Calculated properties

Q: What does DFT (PBE) give for a substitutional S impurity at the N site (S_N) in Hf2CN in P4/mmm, no. 123 (25% S)?
A: The density of electronic states g(E) within roughly 0.4 eV on either side of the Fermi level is 0.251 states/eV per atom.

Q: What does PET-OMat-S (machine-learned potential) give for the (001) surface of Ni3Zn2Sn2 in C2/m (14.1 Å film)?
A: The surface energy per unit area is 1.08 J m⁻².

Task: estimate the optB86b-vdW result for the MoTi (100) surface in Cmmm, no. 65 (7.9 Å film).
Answer: work function 3.85 eV

Q: What does DFT (PBE) give for the Ti2PBr (11-20) surface in P-6m2, no. 187 (6.7 Å film)?
A: The surface energy per unit area is 0.89 J m⁻².

Q: What does r2SCAN meta-GGA give for a two-dimensional crystal of GeS?
A: The highest zone-center phonon frequency of the computed cell is 354.9 cm-1.

Task: estimate the PW91 result for GaYO3 in R-3c, no. 167.
Answer: average volume per atom 11.4 A^3/atom

Q: What does HSE06@PBE give for the (110) surface of orthorhombic tridymite (SiO2) in C2221 (4.4 Å film)?
A: The electron affinity χ is 2.35 eV.
Experimentally, SiO2 (amorphous) has an electron affinity of 0.9 eV (300 K, approximate).

Q: What does DFT (PBEsol) give for frohbergite (FeTe2)?
A: The formation energy per atom is -0.27 eV per atom.
As measured, FeTe2 (Pnnm) has a formation enthalpy of -17.2 kcal/mol (298 K).

Q: What does DFT (PBE) give for In2NiFeCo2Zr4 in Amm2, no. 38?
A: The average volume per atom is 17.2 A^3/atom.

Task: estimate the LDA (VWN) result for Ga2Y in P6/mmm, no. 191.
Answer: density of electronic states g(E) within roughly 0.4 eV on either side of the Fermi level 0.441 states/eV per atom

Task: estimate the HSEsol result for the neutral As vacancy (V_As) in Al3Tl3P3SbAs2 in P31m, no. 157 (36-atom cell) (remark: doubtful: the step to a band edge, which was taken from another method's bands, may not hold here).
Answer: calculated max. energy gap near E_F 0.628 eV and calculated energy gap between occupied and unoccupied states 0.000 eV

Task: estimate the WC result for the InCuSSe (11-20) surface in P3m1, no. 156 (4.0 Å film) (remark: doubtful: it includes the strain energy of another functional's geometry).
Answer: surface energy per unit area 0.32 J m⁻²